[r2SCAN meta-GGA] Y₂ScIrGa₃SnGe (Pm, #6): average bond length from Ge to its 9 closest atoms = 2.889 angstrom, average bond length from Sn to its 9 closest atoms = 2.973 angstrom
[HSE06 hybrid DFT] ordered Sr₀.₅Ca₁.₅Si₀.₇₅Ge₀.₂₅ (Pm, #6): average bond length from Ge to its 9 closest atoms = 3.251 angstrom, average bond length from Si to its 9 closest atoms = 3.253 angstrom
[r2SCAN meta-GGA] ordered Y₂GaSn₀.₅Ge₁.₅ (Cm, #8): average bond length from Ge to its 9 closest atoms = 2.948 angstrom, average bond length from Sn to its 9 closest atoms = 3.010 angstrom
[r2SCAN meta-GGA] ordered RuNi₃Si₀.₅Ge₁.₅ (Pm, #6): average bond length from Ge to its 9 closest atoms = 2.436 angstrom, average bond length from Si to its 9 closest atoms = 2.394 angstrom
[r2SCAN meta-GGA] Ti4Pt2Si3Ge (Amm2): average bond length from Ge to its 9 closest atoms = 2.605 angstrom
[r2SCAN meta-GGA] Sc2Al3Ge2 (C2/m): average bond length from Ge to its 9 closest atoms = 2.749 angstrom
[r2SCAN meta-GGA] ordered Nb₂MoSi₁.₅Ge₀.₅ (Amm2, #38): average bond length from Ge to its 9 closest atoms = 2.642 angstrom
[r2SCAN meta-GGA] Hf6Co4Si3Ge3 (Amm2): average bond length from Ge to its 9 closest atoms = 2.643 angstrom